First-principles data

| Compound | Symmetry | Method | Calculated least direct gap by G0W0 with spin-orbit coupling [eV] | Calculated excess of the least direct gap over the band gap by G0W0 with spin-orbit coupling [eV] |
|---|---|---|---|---|
| Na2AuSb | #63 | G0W0 from r2SCAN (with r2SCAN's spin-orbit coupling added) | 0.86 | 0.13 |